Simulation summary

Formula, System, Method, Remark, Quadrupole coupling C_Q of ¹⁷O [MHz]
InGaZnO4 in the amorphous phase, "O atom (bonded to 1 In, 1 Ga and 1 Zn at 1.83 to 2.12 Å), quenched structure 1, no defects", r2SCAN with semicore states, such values missed their lab check; a learned potential made the glass, 5.00